Simulation summary

## hydroxylated monoclinic ZrO<sub>2</sub>(001) surface (7.5 bridging OH/nm²), surface Zr atom (bonded to 6 O, and to O of the adsorbate; 1.1 Å below the adsorbate-free surface's top heavy atom) beside the adsorbed product of the step O-HfCl3* + H2O → O-HfCl2(OH)* + HCl (earlier: HfCl4 binds at O-H and loses Cl as HCl), adsorption density 0.93 nm⁻²
r2SCAN on r2SCAN+rVV10 geometries results
remark: the product may have lower forms
atoms-in-molecules (AIM) charge on Zr in the ground state: 2.69 e
net Bader charge of the core-ionized zirconium atom, core-hole charge included: 2.75 e